At the PBEsol level, the (110) surface of MgZrPdCu (space group F-43m) (11.3 Å film) (remark: doubtful) shows a DOS near E_F (about ±0.2 eV) of 0.771 states/eV per atom.
According to PBEsol, a (001)-oriented surface of TaPt₈ (space group I4/mmm) (3.9 Å slab) has a DOS near E_F (about ±0.2 eV) of 1.090 states/eV per atom.
According to HSE03, a (101̄0)-oriented surface of NbNi₂ (space group P6₃/mmc) (12.3 Å slab) has a DOS near E_F (about ±0.2 eV) of 0.893 states/eV per atom.
At the LDA level, a (101̄0)-oriented surface of CoIn₈ (space group P6̄2m) (20.2 Å slab) shows a DOS near E_F (about ±0.2 eV) of 0.563 states/eV per atom.
According to r2SCAN, a (100)-oriented surface of ScSeS (space group P2₁) (11.0 Å slab) (remark: doubtful: the cell's symmetry or starting geometry may have kept it from a lower structure) has a DOS near E_F (about ±0.2 eV) of 0.067 states/eV per atom.
At the HSE06 level, Np2Rh2In (space group P4/mbm) shows a DOS near E_F (about ±0.2 eV) of 0.530 states/eV per atom, a spin polarisation in the vicinity of the Fermi level of -1.13 % and a highest spin moment of any atom of 3.149 μB.
According to mBEEF, a (100)-oriented surface of SrMgAu₅ (space group I4̄m2) (10.7 Å slab) has a DOS near E_F (about ±0.2 eV) of 0.364 states/eV per atom.
According to r²SCAN+D3(BJ), an atomically thin sheet of monoclinic VTe₂ (2-layer stack) has a DOS near E_F (about ±0.2 eV) of 0.499 states/eV per atom, a spin polarisation in the vicinity of the Fermi level of 63.44 % and a highest spin moment of any atom of 1.801 μB.
According to r²SCAN+D3(BJ)-ATM, Au₂In (space group I4/mcm) has a DOS near E_F (about ±0.2 eV) of 0.263 states/eV per atom.
According to PBEsol, a (101)-oriented surface of Cu₂PSe₄ (space group I4̄2m) (14.5 Å slab) has a DOS near E_F (about ±0.2 eV) of 0.754 states/eV per atom.
At the r2SCAN level, a (010)-oriented surface of Ta₂Nb₃Ru (space group Cmmm) (13.6 Å slab) shows a DOS near E_F (about ±0.2 eV) of 0.816 states/eV per atom.
According to HSE06, Ba₂PtAl₂ (space group R3̄m) has a DOS near E_F (about ±0.2 eV) of 0.940 states/eV per atom.
At the mBEEF level, a (101)-oriented surface of Ir₂Ni (space group I4/mmm) (10.4 Å slab) shows a DOS near E_F (about ±0.2 eV) of 1.277 states/eV per atom.
According to PBEsol, a (001)-oriented surface of Mg₃WN₃ (space group Cmcm) (11.1 Å slab) has a DOS near E_F (about ±0.2 eV) of 0.201 states/eV per atom.
According to HSE06, a (0001)-oriented surface of hcp Ca (16.0 Å slab) has a DOS near E_F (about ±0.2 eV) of 1.004 states/eV per atom.
According to r2SCAN, a (101̄1)-oriented film of MgAg₃Ga₃ (slab thickness of about 13 Å, indexed in the ordered cell, Ag atoms nearest the surface replaced with Cu) (remark: doubtful) has a DOS near E_F (about ±0.2 eV) of 0.268 states/eV per atom.
At the r²SCAN+rVV10 level, the (110) surface of Ti2CoCu (space group P4mm) (8.6 Å film) (remark: doubtful) shows a DOS near E_F (about ±0.2 eV) of 0.924 states/eV per atom, a spin polarisation in the vicinity of the Fermi level of -18.53 % and a highest spin moment of any atom of 1.463 μB.
At the rev-vdW-DF2 level, a (110)-oriented film of Ru₄RhAl₅ (≈9-Å-thick layer, film plane {310} in the underlying cubic frame, outermost Al exchanged for Pt) shows a DOS near E_F (about ±0.2 eV) of 1.025 states/eV per atom.
According to vdW-DF-cx, a (101)-oriented surface of Zr₂Ni₂Au (space group P4/mbm) (10.4 Å slab) has a DOS near E_F (about ±0.2 eV) of 0.785 states/eV per atom.
At the HSE03 level, a (0001)-oriented film of Cr₃N₂ (approximately 7 Å thick, with P on the outermost N sites) shows a DOS near E_F (about ±0.2 eV) of 0.958 states/eV per atom.
According to r2SCAN, a (001)-oriented surface of ZrCoGe (space group Pnma) (14.3 Å slab) has a DOS near E_F (about ±0.2 eV) of 0.809 states/eV per atom.
At the r2SCAN level, a (110)-oriented surface of PdAu₂Sn₂Sb₂ (space group C2/m) (7.9 Å slab) shows a DOS near E_F (about ±0.2 eV) of 0.323 states/eV per atom.
According to WC, Rh₅Cu (space group P4/mmm) has a DOS near E_F (about ±0.2 eV) of 1.340 states/eV per atom.
At the HSE06 level, a (100)-oriented surface of TiTa₅ (space group P2₁/m) (10.7 Å slab) shows a DOS near E_F (about ±0.2 eV) of 1.079 states/eV per atom.